Computed values

Formula & Case & Theory & Shortest Cd-W distance [Å] & Deformation energy of the sheet [eV] \\
\hline
Cd adatom on free-standing O-doped 1H-WS$_{2}$ monolayer (one upper-face S replaced by O) & at the transition state for passing through & r2SCAN+rVV10 & 2.44 & 8.43 \\